First-principles data

When Mg₃ZnO₂S₂ (space group Pmm2, no. 25) is calculated with HISS, the maximum zone-centre vibrational frequency of the computational cell is 616.8 cm^-1.

When Ag₄InGaO₈ (space group I4̄, no. 82) is calculated with MACE-MPA-0 (machine-learned potential), the maximum zone-centre vibrational frequency of the computational cell is 532.7 cm^-1.

When Ca₂VO₃ (space group Immm, no. 71) (uniaxial [010] strain of +1.6%) is calculated with GGA-PBEsol, the maximum zone-centre vibrational frequency of the computational cell is 488.3 cm^-1, the largest local spin magnetic moment μ_spin is 2.109 μB, the strain-induced change in total energy is 2.459 meV atom⁻¹ and the uniaxial stress (+ tensile, − compressive) is 4.035 GPa.

When Sr₂WO₅ (space group C2/c, no. 15) ((001)-plane biaxial strain: +2.4%, cell clamped out of plane) is calculated with r²SCAN, the maximum zone-centre vibrational frequency of the computational cell is 914.0 cm^-1, the strain-induced change in total energy is 8.646 meV atom⁻¹ and the ⟨σ∥⟩ (tension positive) is 3.443 GPa.

We ran HSE06 on LiScSSe (space group Cc, no. 9) and found that its maximum zone-centre vibrational frequency of the computational cell is 352.8 cm^-1.

We ran r²SCAN on AuLiCuPSe₄ (space group I4̄, no. 82) and found that its maximum zone-centre vibrational frequency of the computational cell is 382.7 cm^-1.

When In2BiPO8 (space group Immm) is calculated with vdW-DF2, the maximum zone-centre vibrational frequency of the computational cell is 673.6 cm^-1.

When molybdenum triselenide (space group Im3̄, no. 204) is calculated with PET-OMAD-S (machine-learned potential), the maximum zone-centre vibrational frequency of the computational cell is 255.3 cm^-1.

When LiCd₂InSe₄ (space group I4̄2m, no. 121) is calculated with HSE06, the maximum zone-centre vibrational frequency of the computational cell is 319.3 cm^-1.

When CaAlInO₄ (space group P2₁/m, no. 11) is calculated with r²SCAN, the maximum zone-centre vibrational frequency of the computational cell is 700.0 cm^-1 and the ΔH_mix relative to CaAl₂O₄ (P21/m) and CaIn₂O₄ (P21/m) is 30.1 meV atom⁻¹.

We ran SevenNet-0 (machine-learned potential) on dicobalt boride (space group I4/mcm, no. 140) and found that its maximum zone-centre vibrational frequency of the computational cell is 540.3 cm^-1.

We ran GGA-PBEsol on MnCr₂Se₄ (space group P1̄, no. 2) ((001) in-plane biaxial strain of -3%) and found that its maximum zone-centre vibrational frequency of the computational cell is 294.0 cm^-1, its largest local spin magnetic moment μ_spin is 3.832 μB, its strain-induced change in total energy is 11.14 meV atom⁻¹ and its ⟨σ∥⟩ (tension positive) is -3.240 GPa.

When K₂NaI₂Br (space group Immm, no. 71) is calculated with HSE06, the maximum zone-centre vibrational frequency of the computational cell is 133.0 cm^-1.

We ran r²SCAN+D3(BJ) on LuNbO4 (space group P2/c) and found that its maximum zone-centre vibrational frequency of the computational cell is 810.3 cm^-1.

We ran HSE06 on Na₂LiAg₃C₆ (space group R32, no. 155) and found that its maximum zone-centre vibrational frequency of the computational cell is 2047 cm^-1 and its ΔH_mix relative to LiAgC₂ (P6̄m2) and NaAgC₂ (P6̄m2) is 3.310 meV atom⁻¹.

We ran HSE06 on Sr₂CdSb₂ (space group Cmc2₁, no. 36) and found that its maximum zone-centre vibrational frequency of the computational cell is 152.2 cm^-1.

We ran HSE06 on Bi₂Rh (space group C2/m, no. 12) and found that its maximum zone-centre vibrational frequency of the computational cell is 135.3 cm^-1.

When PbCd₂SeS₂ (space group Cm, no. 8) is calculated with PET-OMAD-S (machine-learned potential), the maximum zone-centre vibrational frequency of the computational cell is 283.6 cm^-1.

We ran MACE-MPA-0 (machine-learned potential) on ScRu₂Si₂ (space group I4/mmm, no. 139) and found that its maximum zone-centre vibrational frequency of the computational cell is 431.0 cm^-1.

We ran HSE06 on MoW2B6 (space group R-3m) (remark: doubtful: the cells may differ in a second way, such as a distortion that only some of them made, so their differences needn't come from the stated change) and found that its maximum zone-centre vibrational frequency of the computational cell is 898.0 cm^-1.

We ran r²SCAN on BeAgAuGeO₄ (space group I4̄, no. 82) and found that its maximum zone-centre vibrational frequency of the computational cell is 806.9 cm^-1.

We ran HSE06 on Li₄Zn₄AsP₃ (space group Cm, no. 8) and found that its maximum zone-centre vibrational frequency of the computational cell is 352.7 cm^-1 and its ΔH_mix relative to LiZnAs (P63mc) and LiZnP (P63mc) is 3.131 meV atom⁻¹.

When CrW3Cu4Al4 (space group I4mm) is calculated with MACE-MPA-0 (machine-learned potential), the maximum zone-centre vibrational frequency of the computational cell is 274.5 cm^-1 and the ΔH_mix relative to CrCuAl (P4/nmm) and WCuAl (P4/nmm) is 10.94 meV atom⁻¹.

When AgBiO₂ (space group R3̄m, no. 166) is calculated with MACE-MPA-0 (machine-learned potential), the maximum zone-centre vibrational frequency of the computational cell is 493.0 cm^-1.

We ran SevenNet-0 (machine-learned potential) on ZrTi₂Pd₃Zn₆ (space group Imm2, no. 44) and found that its maximum zone-centre vibrational frequency of the computational cell is 201.0 cm^-1.

We ran LDA on Sc₂AsPO₆ (space group R3m, no. 160) and found that its maximum zone-centre vibrational frequency of the computational cell is 847.8 cm^-1, its hole eff. mass (directional harmonic avg.) is 3.943 mₑ, its modulus of rigidity (Hill average) is 30.00 GPa, its E_Hill is 81.83 GPa, its elastic stiffness c11 is 197.9 GPa and its elastic stiffness c12 is 127.3 GPa.

We ran r²SCAN on CdHgSe₂ (space group P4̄m2, no. 115) and found that its maximum zone-centre vibrational frequency of the computational cell is 180.4 cm^-1 and its ΔH_mix relative to CdSe (F4̄3m) and HgSe (F4̄3m) is 5.292 meV atom⁻¹.

When t-hafnium(IV) oxide is calculated with GGA-PBEsol, the maximum zone-centre vibrational frequency of the computational cell is 662.7 cm^-1.

When Mg₂ZnCd₃Se₄Te₂ (space group Cm, no. 8) is calculated with HSE06, the maximum zone-centre vibrational frequency of the computational cell is 306.3 cm^-1 and the ΔH_mix relative to MgZn₂Se₂Te (P3m1) and MgCd₂Se₂Te (P3m1) is 6.577 meV atom⁻¹.

We ran r²SCAN on In₂VAsO₈ (space group Amm2, no. 38) and found that its maximum zone-centre vibrational frequency of the computational cell is 939.9 cm^-1 and its ΔH_mix relative to InVO₄ (Cmcm) and InAsO₄ (Cmcm) is 2.493 meV atom⁻¹.

When Y₄ScInN₆ (space group Pm, no. 6) is calculated with HSE06, the maximum zone-centre vibrational frequency of the computational cell is 622.1 cm^-1 and the ΔH_mix relative to Sc₅InN₆ (P2/m) and Y₅InN₆ (P2/m) is 31.50 meV atom⁻¹.

When Sr₂Al₃Ga₅S₁₄ (space group P1, no. 1) is calculated with r²SCAN, the maximum zone-centre vibrational frequency of the computational cell is 509.2 cm^-1 and the ΔH_mix relative to SrGa₄S₇ (C2/c) and SrAl₄S₇ (C2/c) is 0.682 meV atom⁻¹.